First-principles data

* Na4SrP2 in R-3m, No. 166: an independent-particle absorption spectrum (r2SCAN+rVV10, shifted to HSE06's gap) photon energy at which the absorption coefficient reaches 1 μm⁻¹ 1.62 eV, electronic contribution to the relative permittivity at the independent-particle level 6.83, polarization anisotropy of the absorption onset 0.09 eV, calculated optical absorption edge minus bandgap 0.08 eV
* TlReO4 in Pnma, No. 62: DFT-r2SCAN crystal density 6.82 g/cm^3, E_compound − E_competing phases 22 meV atom⁻¹, cohesion energy 5.14 eV atom⁻¹ [lab value: TlReO4 (phase not stated): density = 6.89 g/cm³]
* Mo8P5 in Pm, No. 6: DFT-r2SCAN crystal density 8.24 g/cm^3, E_compound − E_competing phases 31 meV atom⁻¹, cohesion energy 5.28 eV atom⁻¹, N(EF) 0.54 per eV per atom
* Li4Bi2O5 in Cmcm: DFT-r2SCAN conduction-band density of states effective mass 1.80 m0, smallest principal value of the conduction-band effective mass tensor 0.17 m0, largest principal value of the conduction-band effective mass tensor 45.71 m0, energy separation to the next conduction band at the CBM 0.05 eV, hole density-of-states effective mass 5.85 m0, effective hole mass mh* along the direction of smallest mass 3.79 m0
* InC2N3 in P-1, No. 2: optB86b-vdW calculated min. direct gap 2.22 eV
* ThPb3 in Pm-3m, No. 221: DFT-r2SCAN logarithmically averaged phonon energy ħω_log 6.1 meV, clean-limit London penetration depth (r2SCAN) 42 nm, clean-limit coherence length (r2SCAN) 128 nm, Fermi-surface variation of the superconducting energy gap Δ calculated with r2SCAN 17 %, twice the first moment of the Eliashberg function α²F(ω) in r2SCAN 51 meV²
* HfTi2S6 in R-3, No. 148: r2SCAN, of the electrons alone, at long wavelengths n 3.341, birefringence δ 1.404
* CoRh2Zn in Fm-3m, No. 225: DFT-r2SCAN energy advantage of parallel spin alignment over the best alternative arrangement 81 meV per magnetic atom
* AgCdGaTe3 in Cm, No. 8, temperature: 300, doping: 20: DFT-r2SCAN Nv*K* for electrons (n = 10²⁰ cm⁻³, T = 300 K) 2.8, thermoelectric power factor (PF) anisotropy ratio, best/worst axis, with electron doping optimized for the best axis (T = 300 K) 4.8, p-type Nv*K* at 300 K and a carrier density of 10²⁰ cm⁻³ 2.5, best-to-worst-axis S²σ ratio at 300 K, at the hole concentration that maximizes the best-axis S²σ 266.7
* Rb3UTaO7 in Cmcm, No. 63: DFT-r2SCAN net spin moment 0.00 μ_B/atom
* Cu3Si5P8 in P-4: DFT-r2SCAN net spin moment 0.00 μ_B/atom
* pseudowollastonite-type BaGeO3 in C2/c, No. 15: r2SCAN, averaged at 300 K average hole effective mass 13.40 m0